DFT results

[DFT (LDA)] TaMo3Se7Te [P3m1]: electronic DOS in a window of about ±0.4 eV centered on the Fermi energy = 0.236 states/eV per atom
[DFT-HSE06] Y5ScNi2Zn4 [C2/m], +3% biaxial strain parallel to (001), zero out-of-plane strain: electronic DOS in a window of about ±0.4 eV centered on the Fermi energy = 0.550 states/eV per atom, strain energy Es = 17.90 meV/atom, half-trace of the in-plane stress tensor (compression negative) = 4.247 GPa